Calculated properties

Crystal	Symmetry	Method	Remark	Electronic permittivity	measured
BAs	F-43m	DFT-r2SCAN	a coarse k-mesh leaves it low	9.2	-
CuBr (copper bromide)	#216	DFT-r2SCAN	a coarse k-mesh leaves it low	5.0	electronic permittivity 4.4
BP	#216	DFT-r2SCAN	a coarse k-mesh leaves it low	8.6	electronic permittivity 7.8 (300 K)
ZnSiAs₂	#122	DFT-r2SCAN	a coarse k-mesh leaves it low	10.2	electronic permittivity 10.308 (in the basal plane)
BN	#216	DFT-r2SCAN	a coarse k-mesh leaves it low	4.5	electronic permittivity 4.5 (cubic, 300 K)